Calculated properties

CoCuSi2, (010) film, about 11 Å thick (on the ordered crystal's own axes), with Li for the outermost Cu
functional: rev-vdW-DF2
theoretical band gap: 0.00 eV

orthorhombic TiVSi4(010) slab [Amm2, #38], 5.2 Å thick film
functional: optB88-vdW
theoretical band gap: 0.00 eV

Ga4TeSe3 [P2/m]
functional: HSE06@PBE
theoretical band gap: 1.38 eV

WMo2 [Cmcm], (001) surface, 6.7 Å film
functional: DFT-LDA
theoretical band gap: 0.00 eV

monoclinic GaNbO4(001) slab [C2/m, #12], 12.6 Å thick film
functional: HSE06@PBE
theoretical band gap: 5.35 eV

orthorhombic PdNiGeSi(010) slab [Pmc2_1, #26], 17.7 Å thick film
functional: RPBE
theoretical band gap: 0.00 eV

Ga-I(100) slab, 6.8 Å thick film
functional: DFT (PBEsol)
theoretical band gap: 0.00 eV
measured: bulk Ga (Cmce): band gap 0 eV (a metal, no gap)

tetragonal PdNiSi2(110) slab [P4mm, #99], 6.8 Å thick film
functional: DFT (PBEsol)
theoretical band gap: 0.00 eV